Computed values

According to r2SCAN+rVV10, Sb(0001) grown on Cr3C2(001) has a work of interfacial separation of 1.72 J/m², a shortest nearest-neighbour distance across the interface of 2.51 angstrom and a V_CPD of -0.73 eV.
According to r2SCAN+rVV10, MoC(10-10) grown on PbTe(100) (remark: this method failed a lab check: work of separation) has a work of interfacial separation of 1.17 J/m².
At the r2SCAN+rVV10 level, Fm-3m CeO2(111) on R-3m YOF(0001) shows a work of interfacial separation of 1.45 J/m², a shortest nearest-neighbour distance across the interface of 2.40 angstrom and an interface dipole of -0.63 eV.
At the r2SCAN+rVV10 level, P6/mmm YSi2(10-11) on Pm-3m NbO(100) shows a work of interfacial separation of 2.63 J/m², a shortest nearest-neighbour distance across the interface of 2.56 angstrom and a V_CPD of 0.70 eV.
At the r2SCAN+rVV10 level, Sc2Te3(001) grown on Rb2TeCl6(110) shows a work of interfacial separation of 0.57 J/m², a shortest nearest-neighbour distance across the interface of 2.40 angstrom and an interface dipole of 0.84 eV.
According to r2SCAN+rVV10, LaRu2(110) grown on BiFeO3(11-20) (remark: this method failed a lab check: work of separation) has a work of interfacial separation of 3.23 J/m².
According to r2SCAN+rVV10, R3m MoS2(0001) on I41/amd ScVO4(101) has a work of interfacial separation of 0.40 J/m², a shortest nearest-neighbour distance across the interface of 2.95 angstrom and an interface dipole of -0.07 eV.
At the r2SCAN+rVV10 level, Ag2BaGeS4(001) grown on CsPbF3(100) shows a work of interfacial separation of 0.46 J/m², a shortest nearest-neighbour distance across the interface of 2.57 angstrom and an interface dipole of 1.50 eV.